Calculated properties

PET-OMat-S (machine-learned potential) gives TaFe3 [Fm-3m] an elastic Debye temperature of 352.0 K.
SG4 predicts that chalcopyrite silver gallium sulfide [I-42d, No. 122] (-1.6% biaxial strain in the (100) plane) has a mean electron mass of 0.14 m_e.
MN15-L gives hexagonal LiAgC2 [P-6m2, No. 187] a hole mass (harmonic mean over directions) of 1.303 m_e.
r²SCAN gives monoclinic GeSi13 [Cm, No. 8] a shortest distance from Ge to its first shell of neighbours of 2.386 Å and a longest distance from Ge to its first shell of neighbours of 2.397 Å.